Computed values

formula & space group & system & method & remark & result \\
\hline
(100) ordered In$_{0.4}$Al$_{0.6}$N surface & C2 & 7.3 Å slab & HISS & - & calculated smallest direct gap 2.084 eV \\
IrTe$_{6}$I$_{3}$ & R$\bar{3}$c & Pt substitutional on Ir (Pt$_{\mathrm{Ir}}$), 1 out of 4 & PBEsol & - & calculated largest spacing between adjacent energy levels near the Fermi level 0.928 eV; calculated occupied-unoccupied gap 0.000 eV \\
FeAlGe & P4/nmm & (001) surface, 5.5 Å film & HISS & - & density of electronic states g(E) within roughly 0.2 eV on either side of the Fermi level 0.559 states/eV per atom \\
(11$\bar{2}$0) GaTi$_{2}$N surface & R3m & 4.4 Å slab & BEEF-vdW & - & workfunction 3.75 eV \\
PdBi$_{2}$ & Fm$\bar{3}$m & neutral vacancy on the Bi sublattice (V$_{\mathrm{Bi}}$), cell size N$_{atoms}$ = 24 & optB88-vdW & - & density of electronic states g(E) within roughly 0.4 eV on either side of the Fermi level 0.517 states/eV per atom \\
TaCu$_{2}$LiS$_{4}$ & P$\bar{4}$2m & - & LMBJ & - & calculated bandgap 2.23 eV \\
(100) CdC$_{4}$N$_{2}$H$_{4}$Cl$_{2}$ surface & C2/m & 17.3 Å slab & MS-B86bl & - & E$_{vac}$ − E$_{VBM}$ 6.42 eV \\
Sb2OSSe & C2/m & sheet, 2 layers & r2SCAN+D3(BJ)-ATM & - & E$_{vac}$ − E$_{VBM}$ 5.34 eV \\
InScS$_{3}$ & - & neutral vacancy on the S sublattice (V$_{\mathrm{S}}$) (next to 2 In and 1 Sc) in a sheet, 20-site supercell, all Δμ = 0 relative to the elemental phases & BLYP & - & E$_{f}$ 1.65 eV \\
(10$\bar{1}$0) Ti$_{3}$Hf$_{3}$GeSi$_{2}$ surface & P$\bar{6}$2m & 6.0 Å slab & r2SCAN & - & E$_{surf}$ 2.59 J m-2 \\
ordered AgCd$_{2}$In$_{0.5}$Ga$_{0.5}$Se$_{4}$ & Amm2 & - & PET-OMat-S (machine-learned potential) & - & bulk elastic modulus 45 GPa \\
Al$_{7}$Cu & P1 & neutral C interstitial (C$_{\mathrm{i}}$), 32-atom supercell, Cu-rich conditions & LDA & doubtful: it includes the strain energy of another functional's geometry & E$_{f}$ 1.32 eV \\
(110) AuZr$_{3}$C surface & Cmcm & 6.5 Å slab & HSE06 & - & calculated bandgap 0.00 eV \\
RuRb$_{2}$Cl$_{5}$Br & I4mm & - & HSE06 & - & max. atomic spin moment m$_{s}$ 1.568 μ_B \\
(11$\bar{2}$0) magnesium carbodiimide surface & P6$_{3}$/mmc & 8.1 Å slab & HSE06 & - & EA 1.64 eV \\
alpha′-InAg$_{3}$ & - & Ge substitutional on Ag (Ge$_{\mathrm{Ag}}$), 1 out of 24 & PBEsol & doubtful & substitutional energy 0.50 eV \\
ordered Ga$_{0.5}$Al$_{0.5}$P & Pmm2 & neutral Al-on-Ga antisite (Al$_{\mathrm{Ga}}$) (site 2 of 2), cell size N$_{atoms}$ = 48 & r2SCAN & - & mean outward relaxation of the nearest neighbours around the defect 0.003 Å; max. displacement of host atoms 0.004 Å \\
Co2PtNi3Al6 & - & (100) film, about 12 Å thick ({102} on the underlying tetragonal axes) & r2SCAN & doubtful & workfunction 4.76 eV \\
In$_{3}$ZnMg$_{6}$Ca$_{4}$ & P1 & - & PET-MAD-S 1.6 (machine-learned potential) & - & bulk elastic modulus 35 GPa \\
ordered Ba$_{0.5}$Sr$_{0.25}$Ca$_{0.25}$ & F$\bar{4}$3m & - & HSE06 & doubtful & average v$_{F}$ 2.325 10⁵ m/s \\
Cs4HBr3 & Cmmm & - & HSE06 & - & calculated largest spacing between adjacent energy levels near the Fermi level 4.042 eV; calculated occupied-unoccupied gap 4.042 eV \\
Al$_{8}$Cu$_{4}$RhCo$_{3}$ & Imm2 & - & PET-OMat-S (machine-learned potential) & - & Voigt–Reuss–Hill shear modulus 76.94 GPa; isotropic Young's modulus in the Voigt–Reuss–Hill (VRH) scheme 196.0 GPa; maximum phonon frequency at Γ (simulation cell) 505.3 cm-1; excess enthalpy over a mechanical mixture of Cmme RhCuAl$_{2}$ and Cmme CoCuAl$_{2}$ 3.152 meV atom⁻¹; Poisson's ratio (Voigt–Reuss–Hill average) 0.273; longitudinal sound speed in the polycrystalline material 6.368 km s⁻¹ \\
nickel disulphide & - & (100) film, thickness ≈ 9 Å, O substituted for the outermost S & r2SCAN & - & density of electronic states g(E) within roughly 0.2 eV on either side of the Fermi level 0.623 states/eV per atom \\
Co$_{3}$FeSc$_{4}$ & - & (100) film, slab thickness ca. 9 Å, Miller indices {110} referred to the underlying cubic lattice & r2SCAN & - & calculated bandgap 0.00 eV \\